Ag2CoSn (Fm-3m); AM05; net magnetization 0.33 μB/atom
CSi5 (P3m1); PET-OMAD-S (machine-learned potential); atomic volume 16.5 Å^3/atom
ordered Cd0.5Zn0.5Se (P3m1), -1% uniaxial strain along [1-100]; PET-OMat-S (machine-learned potential); atomic volume 26.6 Å^3/atom
Pb3Si5 (Amm2); PBEsol; distance from silicon to the furthest atom in its first coordination sphere 2.740 Å
CsYCdSe3 (Cmcm), +3.6% shear strain between [010] and [001]; PBEsol; effective mass of electrons 0.24 m_e
Co3Zn2O8 (P6_3mc); HSE03; largest atomic spin magnetic moment 0.792 Bohr magnetons
GdAlO3 (P3m1); LDA; E_form -3.32 eV per atom [lab value: GdAlO3 (perovskite, Pnma): formation enthalpy = -1785 kJ/mol (298 K)]
Ca2TiSnO6 (Fm-3m); MACE-MPA-0+D3(BJ) (machine-learned potential) (remark: without LO-TO splitting); highest Γ-point phonon frequency 861 cm-1